[PBE] alpha-Al2S3 (P61), P dopant on a S site (P_{S}) (site 2 of 3), 1 out of 18: a = 6.626 Å, lattice parameter c = 17.43 Å, mean dopant–neighbour distance over the 3 closest atoms = 2.408 Å, relative change in mean atomic volume = 0.798 %